tungsten molybdenum oxide W₂MoO₉ (space group P1̄, No. 2) / r2SCAN+U / ρ_calc 6.03 g/cm3 / E_compound − E_competing phases 26 meV/atom
europium zirconium nitride Eu₄ZrN₄ (space group R3̄m, No. 166) / DFT (r2SCAN) / ρ_calc 7.84 g/cm3 / E_compound − E_competing phases 34 meV/atom / cohesive energy (E_coh) 5.06 eV per atom / density of states at the Fermi level 0.54 per eV per atom
Na6Zn3(AsO4)4 (space group I-43d) / DFT (r2SCAN) / ρ_calc 3.37 g/cm3 / E_compound − E_competing phases 8 meV/atom / cohesive energy (E_coh) 4.08 eV per atom
manganese uranium oxide MnUO₄ (space group Imma, No. 74) / r2SCAN+U / ρ_calc 7.56 g/cm3 / E_compound − E_competing phases 17 meV/atom; vs experiment: density 7.38 g/cm³ (directly measured, about 2% below X-ray density)
Na3LuY2(P2S6)3 (space group P21) / r2SCAN+rVV10 / ρ_calc 3.08 g/cm3 / E_compound − E_competing phases 2 meV/atom / cohesive energy (E_coh) 4.18 eV per atom
bismuth oxide BiO₂ (space group C2/c, No. 15) / DFT (r2SCAN) / ρ_calc 9.33 g/cm3 / cohesive energy (E_coh) 3.75 eV per atom
Mg22SnTe24 (space group Amm2) / r2SCAN+rVV10 / ρ_calc 3.90 g/cm3 / E_compound − E_competing phases 22 meV/atom / cohesive energy (E_coh) 3.16 eV per atom
PbFe₅H₇S₁₂O₄₈ (space group P1, No. 1) / r2SCAN+U+rVV10 / ρ_calc 3.08 g/cm3 / E_compound − E_competing phases 19 meV/atom
NbNF (space group P4/mmm, No. 123) / DFT (r2SCAN) / ρ_calc 5.75 g/cm3 / E_compound − E_competing phases 32 meV/atom / cohesive energy (E_coh) 6.09 eV per atom / density of states at the Fermi level 0.34 per eV per atom
wurtzite BP / DFT (r2SCAN) / ρ_calc 2.97 g/cm3 / E_compound − E_competing phases 14 meV/atom / cohesive energy (E_coh) 5.26 eV per atom; vs experiment: BP (F-43m): density 2.9 g/cm³, cohesive energy 5.04 eV per atom (heats of formation)
lithium barium indium sulfide LiBaInS₃ (space group Imm2, No. 44) / r2SCAN+rVV10 / ρ_calc 4.19 g/cm3 / cohesive energy (E_coh) 4.15 eV per atom
delta2-MoN / DFT (r2SCAN) / ρ_calc 9.17 g/cm3 / cohesive energy (E_coh) 5.69 eV per atom / density of states at the Fermi level 0.45 per eV per atom; vs experiment: MoN (hexagonal): density 9.2 g/cm³ (298 K)
Ba₂Ge₂BN (space group P2₁/m, No. 11) / r2SCAN+rVV10 / ρ_calc 4.99 g/cm3 / E_compound − E_competing phases 13 meV/atom / cohesive energy (E_coh) 4.90 eV per atom / density of states at the Fermi level 0.16 per eV per atom
thallium aluminum oxide TlAlO₃ (space group Pnma, No. 62) / r2SCAN+rVV10 / ρ_calc 9.05 g/cm3 / E_compound − E_competing phases 29 meV/atom / cohesive energy (E_coh) 5.01 eV per atom
In₃Te₄Se (space group R3̄m, No. 166) / r2SCAN+rVV10 / ρ_calc 6.63 g/cm3 / E_compound − E_competing phases 119 meV/atom / cohesive energy (E_coh) 2.91 eV per atom / density of states at the Fermi level 0.61 per eV per atom
barium silver aluminum selenide Ba₇AgAl₁₇Se₃₂ (space group P1, No. 1) / DFT (r2SCAN) / ρ_calc 4.07 g/cm3 / E_compound − E_competing phases 30 meV/atom / cohesive energy (E_coh) 4.20 eV per atom
Cs₂Ge₂Se₅ (space group P4̄3m, No. 215) / r2SCAN+rVV10 / ρ_calc 3.70 g/cm3 / E_compound − E_competing phases 42 meV/atom / cohesive energy (E_coh) 3.38 eV per atom; vs experiment: Cs2Ge2Se5 (monoclinic): density 4.26 g/cm³ (calculated from X-ray cell)
Mo₇MnBa₇NaO₃₂ (space group P4̄, No. 81) / r2SCAN+rVV10 / ρ_calc 4.79 g/cm3 / E_compound − E_competing phases 19 meV/atom / cohesive energy (E_coh) 5.82 eV per atom
MnHgTe₃O₁₂ (space group P2, No. 3) / DFT (r2SCAN) / ρ_calc 5.96 g/cm3 / E_compound − E_competing phases 46 meV/atom / cohesive energy (E_coh) 3.68 eV per atom
ScFeSi (space group Pnma) / DFT (r2SCAN) / ρ_calc 4.64 g/cm3 / E_compound − E_competing phases -5 meV/atom / cohesive energy (E_coh) 5.06 eV per atom / density of states at the Fermi level 0.41 per eV per atom
Sn₈InZn₇Cu₁₆PTe₇Se₂₄ (space group Cm, No. 8) / HSEsol / ρ_calc 5.80 g/cm3 / E_compound − E_competing phases 29 meV/atom
Ba2Ge3Si (space group Imm2) / r2SCAN+rVV10 / ρ_calc 5.31 g/cm3 / E_compound − E_competing phases 42 meV/atom / cohesive energy (E_coh) 4.13 eV per atom / density of states at the Fermi level 0.34 per eV per atom
NaGe10MoTe8Se4 (space group P3m1) / HSEsol / ρ_calc 6.05 g/cm3 / E_compound − E_competing phases 109 meV/atom
V2O5 (space group C2/m) / r2SCAN+D4 / ρ_calc 3.20 g/cm3 / E_compound − E_competing phases 46 meV/atom; vs experiment: V2O5 (Pmmn): density 3.4 g/cm³ (given as relative density)